{"compound": "Σ5 (310)[001] symmetric tilt grain boundary of face-centred cubic silver", "system": "elongated normal to the grain boundary at 0 K with transverse dimensions constrained, 40-site bicrystal of least width 4.1 Å, boundaries separated by 13 Å, 450 eV plane-wave cutoff, strain based on the clean bicrystal's length, positive values tensile", "method": "RPBE", "remark": "not fully relaxed", "σ_nn(ε = 18%) [GPa]": 4.1, "σ_nn(ε = 21%) [GPa]": 4.1}
{"compound": "interstitial B at the Σ5 (310)[001] symmetric tilt grain boundary in CsCl-type NiAl", "system": "0.52 nm² of GB area per B atom, stretched perpendicular to the GB plane at 0 K, in-plane lattice parameters fixed, bicrystal of 112 sites, 5.7 Å minimum width, GBs 13 Å apart, strain measured from the undoped bicrystal length, tension taken as positive", "method": "RPBE", "remark": "not fully relaxed", "σ_nn(ε = 18.75%) [GPa]": 13.4, "σ_nn(ε = 19.5%) [GPa]": 13.5, "σ_nn(ε = 21%) [GPa]": 13.5}
{"compound": "Ga substituting for Al at the Σ9 (221)[1-10] symmetric tilt grain boundary in fcc Al", "system": "0.48 nm² of GB area per Ga atom, stretched perpendicular to the GB plane at 0 K, in-plane lattice parameters fixed, bicrystal of 80 sites, 5.6 Å minimum width, GBs 14 Å apart, strain measured from the undoped bicrystal length, tension taken as positive", "method": "r2SCAN", "σ_nn(ε = 0%) [GPa]": 0.0, "σ_nn(ε = 3%) [GPa]": 3.3, "σ_nn(ε = 6%) [GPa]": 5.6, "σ_nn(ε = 9%) [GPa]": 7.5, "σ_nn(ε = 12%) [GPa]": 8.5}
{"compound": "fcc Cu (perfect crystal)", "system": "0 K tensile loading normal to (001), laterally clamped and unsheared, slip excluded by the minimal cell, tension-positive convention", "method": "RPBE", "σ_nn(ε = 18%) [GPa]": 17.0, "σ_nn(ε = 21%) [GPa]": 18.4, "σ_nn(ε = 24%) [GPa]": 19.5, "σ_nn(ε = 27%) [GPa]": 20.1, "σ_nn(ε = 30%) [GPa]": 20.4, "σ_nn(ε = 31.5%) [GPa]": 20.5}
{"compound": "Sigma 3 (111)[1-10] symmetric tilt grain boundary in RhAl of CsCl type", "system": "elongated normal to the grain boundary at 0 K with transverse dimensions constrained, 28-site bicrystal of least width 4.2 Å, boundaries separated by 12 Å, 450 eV plane-wave cutoff, strain based on the clean bicrystal's length, positive values tensile", "method": "PBEsol", "σ_nn(ε = 12%) [GPa]": 13.7}
{"compound": "interstitial O at the Σ7 (321)[-111] symmetric tilt grain boundary in bcc W", "system": "0.38 nm² of GB area per O atom, stretched perpendicular to the GB plane at 0 K, in-plane lattice parameters fixed, bicrystal of 60 sites, 5.5 Å minimum width, GBs 13 Å apart, strain measured from the undoped bicrystal length, tension taken as positive", "method": "RPBE", "remark": "not fully relaxed", "σ_nn(ε = 15%) [GPa]": 13.2, "σ_nn(ε = 18%) [GPa]": 14.2}
{"compound": "the Σ5 (310)[001] symmetric tilt grain boundary in fcc Ir", "system": "pulled along its normal at 0 K with the lateral lattice held, 44-site bicrystal 3.9 Å across at its narrowest with boundaries 14 Å apart, 450 eV cutoff, strain counted from the clean bicrystal's length, tension positive", "method": "r2SCAN", "σ_nn(ε = 0%) [GPa]": 0.0, "σ_nn(ε = 3%) [GPa]": 15.1, "σ_nn(ε = 6%) [GPa]": 26.8, "σ_nn(ε = 9%) [GPa]": 35.2}
{"compound": "(11-21) symmetric tilt boundary of hcp titanium with tilt axis [1-100]", "system": "elongated normal to the grain boundary at 0 K with transverse dimensions constrained, 36-site bicrystal of least width 5.1 Å, boundaries separated by 13 Å, 520 eV plane-wave cutoff, strain based on the clean bicrystal's length, positive values tensile", "method": "RPBE", "remark": "a lower structure of the boundary may exist; the cell's two boundaries interact; not fully relaxed", "σ_nn(ε = 33%) [GPa]": 10.5}
{"compound": "Σ11 (332)[1-10] symmetric tilt grain boundary in bcc Mo", "system": "elongated normal to the grain boundary at 0 K with transverse dimensions constrained, 38-site bicrystal of least width 4.5 Å, boundaries separated by 13 Å, 450 eV plane-wave cutoff, strain based on the clean bicrystal's length, positive values tensile", "method": "PBEsol", "σ_nn(ε = 0%) [GPa]": -0.3, "σ_nn(ε = 3%) [GPa]": 9.5, "σ_nn(ε = 6%) [GPa]": 17.3, "σ_nn(ε = 9%) [GPa]": 23.3, "σ_nn(ε = 12%) [GPa]": 27.6, "σ_nn(ε = 15%) [GPa]": 29.7}